DFT results

Crystal & Space group & Case & Theory & Computed band gap Eg [eV] \\
\hline
tetragonal barium peroxide & - & -0.75% uniaxial deformation along [001] & DFT (PBEsol) & 2.04 \\
In3ZnSbTe4 & P1, triclinic & - & HSEsol & 1.37 \\